monoclinic ZrO2, O-site S (SO), charge +1, spin 1/2, on the O site with 3 Zr at a mean 2.09 Å, about C1 symmetry, nucleus: Zr with 6 O at 2.07 to 2.20 Å and 1 S at 2.47 Å, 2.47 Å from the atom with the most spin by HSE06 hybrid DFT (remark: this charge is never the stable one; the isotropic part is numerically unsure by about 3 MHz; the isotropic part lacks core polarization) -> a_iso(⁹¹Zr) 9.55 MHz
HfZrO4 (No. 7), Hf-site Mn (MnHf), polar orthorhombic phase, Hf and Zr in alternate (001) planes, charge +1, spin 2, about C1 symmetry, nucleus: Zr with 7 O at 2.02 to 2.33 Å, 3.28 Å from the atom with the most spin by DD-PBE0 on HSE06 geometries (remark: hardly checked against measurements for such a metal; a state with opposed spins is lower; the ground state is unsure; the isotropic part is numerically unsure by about 3 MHz; the isotropic part lacks core polarization) -> a_iso(⁹¹Zr) -3.50 MHz